According to DFT-r2SCAN, a free-standing 4.8 nm thick (110) film of CuAl2 in I4/mcm (45 atomic layers, both faces Al-terminated and cut 1.35 Å above the next Al layer, 300 K, current along [001], by projection on atomic spheres) has a fraction of the ballistic conductance carried by surface states (more than 75% of their weight within 5 Å of the surface) of 0.0 %. According to DFT-r2SCAN, a freestanding 2.91 nm (10-10) film of Al3Cu2 in P-3m1 (25 atomic layers, Al-terminated on both sides, T = 300 K, transport along [1-210], projected onto atomic spheres) has a fraction of the ballistic conductance carried by surface states (more than 75% of their weight within 5 Å of the surface) of 9 %.